* bare (111)-oriented platinum surface, surface Pt atom (bonded to 9 Pt, and to 2 Si of the adsorbate; 0.2 Å above the adsorbate-free surface's top heavy atom) beside reacted Si2H6 (split into 2 × SiH (on Pt) and 4 × H (on Pt)), 0.94 nm⁻² coverage: r2SCAN ΔSCF on r2SCAN+rVV10 geometries (remark: its lab check passed, but had no case like this; other products may be lower) binding energy of the Pt 4f7/2 photoemission line (zero at the Fermi level, calibrated using one measured line) 72.07 eV, Pt 4f7/2 binding energy shift relative to the substrate peak 1.01 eV, Pt 4f7/2 BE shift from the substrate line (initial-state part only) 0.47 eV, final-state contribution to the Pt 4f7/2 core-level shift relative to the substrate peak 0.54 eV